DFT results

Compound & Space group & Method & Remark & Result \\
\hline
Ba$_2$PdCu$_3$Ge$_4$ & P$\bar{4}$m2 & DFT-r2SCAN & - & wavelength at the reflectance minimum 460 nm; reflectivity at the dip 32 % \\
Y$_2$Pd$_2$B$_2$CN & P4mm & DFT-r2SCAN & metallic, and in good metals electrons carry most of the heat & Pugh ratio (K/G) 1.96; longitudinal sound velocity v$_L$ 6.43 km s⁻¹; v$_t$ 3.55 km s⁻¹; v$_m$ 3.95 km s⁻¹; T$_{Debye}$ 497 K; glass limit of κ$_{lat}$ 1.3 W/(m·K) \\
Zr$_4$O$_5$N$_2$ & P1 & DFT-r2SCAN & - & shear modulus μ 114 GPa; Young's modulus of elasticity 292 GPa; Poisson's ratio (μ) 0.28; D$_{calc}$ 5.97 g/cm³; hydrostatic bulk modulus 225 GPa; universal elastic anisotropy index 0.31 \\
V$_4$Mo$_2$Cr$_3$ & P$\bar{3}$m1 & DFT-r2SCAN & - & wavelength at the reflectance minimum 440 nm; reflectivity at the dip 58 % \\
Ti3Nb3Sb2 & R32 & DFT-r2SCAN & - & ε$_2$ at 3 eV excluding the intraband (Drude) term 16; ε$_2$ at 5 eV excluding the intraband (Drude) term 8.7 \\
WMo$_2$Cr & F$\bar{4}$3m & DFT-r2SCAN & - & DOS at the Fermi level 0.42 per eV per atom \\
TaV$_2$W$_2$Si$_{10}$ & I4/mmm & DFT-r2SCAN & - & shear modulus μ 177 GPa; Young's modulus of elasticity 414 GPa; Poisson's ratio (μ) 0.17; D$_{calc}$ 7.76 g/cm³; hydrostatic bulk modulus 205 GPa; universal elastic anisotropy index 0.51 \\
TlBrO$_4$ & Pnma & DFT-r2SCAN & - & average net Bader charge per Tl atom 0.90 e; average net Bader charge per Br atom 2.78 e; average net Bader charge per O atom -0.92 e \\
Mn3FeTe6 & R3 & DFT-r2SCAN & - & elastic constant C$_{15}$ 0.3 GPa \\
Fr$_2$CrBr$_4$ & I4/mmm & r2SCAN+U+rVV10 & - & transport spin polarization P$_t$ 100 % \\
MnSnRuO6 & P42nm & DFT-HSE06 & - & theoretical smallest valence-to-conduction band separation at the same k-point 1.54 eV \\
TlBa$_2$AcF$_8$ & I$\bar{4}$m2 & r2SCAN shifted to the HSE06 gap & - & long-wavelength index of refraction 1.59; optical dielectric constant 2.54; refractive index at 589 nm 1.61; long-wavelength birefringence 0.000; birefringence Δn at 589 nm 0.001; Abbe number (ν$_d$) 55 \\
BaSrAgSb & F-43m & r2SCAN+rVV10 & - & ∂E$_g$/∂p -26.5 meV/GPa; theoretical volumetric deformation potential of the energy gap 0.94 eV; theoretical derivative of the smallest direct gap with respect to ln V 1.17 eV; hydrostatic bulk modulus 35.4 GPa \\
Ba$_8$Ag$_2$Ga & Cm & DFT-r2SCAN & - & atomic volume 49.9 Å³ per atom \\
Rb2PdSb2 & Cmcm & r2SCAN+rVV10 & - & density of states effective mass for electrons 2.2 m0; effective conduction band density of states (300 K) 8.4e+19 per cm³; energy distance from the lowest conduction band to the next 0.00 eV; hole effective mass 1.5 m0; m*$_{DOS}$,h 3.3 m0; effective density of states at the valence band edge at 300 K 1.5e+20 per cm³ \\
Ba3Rh2Ga4 & C2/m & DFT-r2SCAN & - & electric field gradient V$_{zz}$ at Rh 3.88 ×10²¹ V/m²; η$_Q$(Rh) 0.28 \\
Sr2YCu2NiO7 & Ima2 & r2SCAN+U & - & average net Bader charge per Sr atom 1.61 e; average net Bader charge per Y atom 2.24 e; average net Bader charge per Cu atom 1.11 e; average net Bader charge per Ni atom 1.41 e; average net Bader charge per O atom -1.30 e \\
Ti3VSe6 & R-3 & DFT-r2SCAN & - & plasma energy ħω_p 1.94 eV; rms band velocity at the Fermi level 2.50 ×10⁵ m/s; ρ$_{0λ}$ product 34.8 ×10⁻¹⁶ Ω m²; minimum plasma energy ħω_p 0.79 eV; highest plasma frequency ω$_p$ in any direction 2.31 eV; ρλ product along the best axis 25.0 ×10⁻¹⁶ Ω m² \\
KLi6IrO6 & R-3m & DFT-r2SCAN & - & absolute value of eQV_zz/h at the lithium nucleus 0.184 MHz; maximum lithium nuclear quadrupole resonance (NQR) frequency 0.094 MHz; electric field gradient V$_{zz}$ at O 9.41 ×10²¹ V/m²; η$_Q$(O) 0.42; absolute value of eQV_zz/h at the oxygen nucleus 5.83 MHz; maximum oxygen nuclear quadrupole resonance (NQR) frequency 1.69 MHz \\
Cs$_3$Sr$_2$PaTe$_6$ & C2/m & r2SCAN+rVV10 & - & atomic volume 42.3 Å³ per atom \\
CsGaHP$_3$O$_{10}$ & C2 & DFT-HSE06 & - & theoretical bandgap 6.88 eV \\
LiCaAlSi2 & I-4m2 & DFT-r2SCAN & - & bare conduction-electron plasma energy E$_p$ 3.03 eV; minimum unscreened ħω_p over polarizations 2.95 eV; lowest plasmon energy 14.57 eV; solar absorptance α$_s$ (opaque) 54 %; visible light transmission (VLT) through a 10 nm film 23 %; width of the hyperbolic frequency range 0.00 eV \\
K$_2$TlGaI$_4$ & P2/m & DFT-HSE06 & - & theoretical smallest valence-to-conduction band separation at the same k-point 3.58 eV; theoretical band gap in the presence of spin-orbit coupling 3.36 eV; theoretical minimum direct band gap with spin-orbit coupling 3.36 eV \\
TlScSe$_4$ & P4/nbm & r2SCAN+rVV10 shifted to the HSE06 gap & - & long-wavelength index of refraction 3.12; optical dielectric constant 9.72; refractive index at 589 nm 3.87; long-wavelength birefringence 0.467; birefringence Δn at 589 nm 0.673; E$_{onset}$ (direct absorption, α = 1/μm) 2.03 eV \\